Computed values

Within r²SCAN+rVV10, the etch step (*Si)SiCl3 + *Si-Cl → *Si-*Si + SiCl4(g) (SiCl4 leaving, with a neighbour's Cl; once the site has reacted with 2 Cl2) on dimer-reconstructed Si(100)-(2×1) surface with each dimer atom capped by one Cl (1.18 nm² cell) (remark: not checked against measurements; includes the strain of a crowded layer; the atom is taken from another neighbour than the equation's) is found to have a ΔE_r to the separated products at the best site found of -1.00 eV. Within HSE06 on r²SCAN geometries, a Ga atom (bonded to 4 O at 1.83 to 1.91 Å) in a-InGaO (In:Ga = 1:2) (defect-free, quenched sample 8) (remark: such values missed their lab check; a learned potential made the glass) is found to have a NQCC C_Q for Ga-71 of 16.5 MHz. interstitial H near the Al₂O₃/GaAs(001) interface, the GaAs being As-terminated (1.0 Å into the GaAs from interface 2, the lower As-terminated (001) face of GaAs against Al2O3, bonded to 1 As at charge +1, bonded to 1 As at charge -1) was studied in DFT (r2SCAN) (remark: one site in one model; shallow levels aren't counted), where its q(E_F = E_VBM), GaAs equals 1 e and its most stable defect charge when the Fermi energy is at the bottom of the GaAs conduction band equals -1 e. Within PBEsol ΔSCF on r²SCAN+rVV10 geometries, a C atom (in C6H19AlN3; bonded to 3 H and N; one of 6 alike) of reacted Al(NMe2)3 (turned into C6H19AlN3 (with H from the slab, on Hf and O)) on amorphous HfO₂ bearing 6.7 OH groups per square nanometer (coverage 0.84 per nm²) (remark: its lab check passed, but had no case like this; one small patch, and a learned potential made the glass; other products may be lower) is found to have a C 1s BE (vs. E_vac of the adsorbate-free surface, one-point calibration to experiment) of 290.82 eV. Within DFT (LDA), perovskite-structured KTaO₃ ((111) film at -2% biaxial strain, space group R-3m, pseudocubic axes a ≤ b ≤ c, single domain at 0 K and fixed strain) (remark: the same calculation in r2SCAN+rVV10 missed its lab check; the soft mode is very sensitive to the pseudopotentials) is found to have a smallest principal component of the static permittivity tensor of 96.2, a middle eigenvalue of ε_static of 96.2 and a static dielectric constant κ along the highest-permittivity principal axis of 133. the second intermediate in the aqueous cleavage of the Si-O bond of SiF3-OSiH3 (a cluster model of SiO2) by HF (6 further explicit waters, etchant at 1 mol/L, associative path; at this point: adduct) was studied in ωB97M-V/SMD//B3LYP-D4, where its Si-O Wiberg bond order (bond to the leaving group) equals 0.50, its IAO charge on the central Si atom equals 1.97 e and its partial charge on the leaving oxygen from intrinsic atomic orbital analysis equals -0.97 e. Within PBEsol on HSE06 geometries, a hafnium dopant on a silicon site neighboring an oxygen dopant on a nitrogen site in beta-trisilicon tetranitride (charge 0, spin 1/2, on the N site with 3 Si at a mean 1.73 Å, about Cs symmetry, nucleus: Si with 4 N at 1.66 to 1.76 Å, 3.05 Å from the atom with the most spin, mean of 2 alike) (remark: this charge is never the stable one) is found to have a Voronoi atomic spin population ρ of 0.014 electrons. Within DFT (r2SCAN), an O atom (bonded to 1 Ga and 2 Zn; 2.78 Å from the defect) at an O vacancy holding two H (charge 0; as two H on metals; the missing O was bonded to 4 Zn; nearest metals Zn at 2.0 Å, Zn at 2.1 Å, Zn at 2.4 Å, Zn at 2.8 Å and Zn at 2.9 Å) in a-GaZnO (Ga:Zn = 1:5) (remark: not checked against measurements; a learned potential made the glass; includes a lasting rearrangement of the glass; with the core hole its sign may differ) is found to have an initial-state oxygen 1s core-electron binding energy minus its mean value in the film without defects of -0.27 eV and a defect-induced initial-state shift in the O 1s binding energy of the same atom of -0.07 eV.